Simulation summary

Na2TiWN4 (I-4) / PBEsol0+SOC / bulk modulus B: 76 GPa